compound, symmetry, method, net magnetic moment μ [Bohr magnetons per atom]
Ca-Au compound Ca2Au17, R-3m, r2SCAN, 0.0